W₆Ta₅Hf [C2/m, no. 12], neutral vacant tantalum site (VTa) (site 2 of 3), 24-atom cell, from the pure elements by MS-PBEl (remark: doubtful: it includes the strain energy of another functional's geometry) => E_f 5.07 eV